- In₂GaAs₂Sb (space group P3̄m1), +1.12% [0001]/[11̄00] shear strain: r²SCAN average nearest-neighbour interatomic distance 2.792 angstrom, shortest Sb–X distance (X in the first shell) 3.054 angstrom, d_max from Sb to its first coordination shell 3.089 angstrom
- PtRu3 (space group Pm-3m), on the lattice of PtCu3: r²SCAN average nearest-neighbour interatomic distance 2.605 angstrom, average of the 12 shortest interatomic distances from the Ru site 2.605 angstrom
- Hf₂MgN (space group Cmcm), in the Hf₂ZnN lattice: r²SCAN average nearest-neighbour interatomic distance 2.287 angstrom, average of the 2 shortest interatomic distances from the Mg site 2.575 angstrom
- IrAgCuAl (space group F4̄3m), in the IrPdCuAl lattice: r²SCAN average nearest-neighbour interatomic distance 2.587 angstrom, average of the 8 shortest interatomic distances from the Ag site 2.587 angstrom
- In₄Al₃Sb₃As₄ (space group R3m), in the In₄Ga₃Sb₃As₄ lattice: PBEsol average nearest-neighbour interatomic distance 2.593 angstrom, average of the 4 shortest interatomic distances from the Al site 2.579 angstrom
- GeBi4Te7 (space group P-3m1), -2.4% uniaxial strain along [11-20], other dimensions held: r²SCAN+rVV10 average nearest-neighbour interatomic distance 3.036 angstrom, shortest Te–X distance (X in the first shell) 2.973 angstrom, d_max from Te to its first coordination shell 3.256 angstrom
- Ta₃NbCr₂ (space group P4/mmm), in the Ta₃NbMo₂ lattice: r²SCAN average nearest-neighbour interatomic distance 2.766 angstrom, average of the 8 shortest interatomic distances from the Cr site 2.749 angstrom
- CrNi₃Zn₂ (space group P4/mmm), in the MoNi₃Zn₂ lattice: r²SCAN average nearest-neighbour interatomic distance 2.516 angstrom, average of the 12 shortest interatomic distances from the Cr site 2.548 angstrom
- HfO2 (space group P42/nmc): r²SCAN (remark: doubtful) average nearest-neighbour interatomic distance 2.059 angstrom
- Na2CuAsSe4 (space group I-42m), on the lattice of Na2CuAsS4: r²SCAN average nearest-neighbour interatomic distance 2.391 angstrom, average of the 2 shortest interatomic distances from the Se site 2.319 angstrom
- PbS₂ (space group I4/mcm), in the PbSe₂ lattice: r²SCAN average nearest-neighbour interatomic distance 2.480 angstrom, mean radius of the first coordination shell around the sulfur site 2.092 angstrom
- TaWSi2 (space group Pm), on the lattice of TaWAl2: PBEsol average nearest-neighbour interatomic distance 2.648 angstrom, average of the 12 shortest interatomic distances from the Si site 2.820 angstrom
- RbLaO₂ (space group R3m), in the CsLaO₂ lattice: r²SCAN average nearest-neighbour interatomic distance 2.616 angstrom, average of the 6 shortest interatomic distances from the Rb site 3.138 angstrom
- MgLaNiSi₂ (space group I4̄m2), in the MgLaPdSi₂ lattice: r²SCAN average nearest-neighbour interatomic distance 2.664 angstrom, average of the 4 shortest interatomic distances from the Ni site 2.576 angstrom
- SrYAgSe₃ (space group Cmcm), in the SrLaAgSe₃ lattice: PBEsol average nearest-neighbour interatomic distance 2.747 angstrom, average of the 6 shortest interatomic distances from the Y site 2.942 angstrom
- CaAgSn₃ (space group I4mm), in the BaAgSn₃ lattice: PBEsol average nearest-neighbour interatomic distance 2.911 angstrom, average of the 17 shortest interatomic distances from the Ca site 3.782 angstrom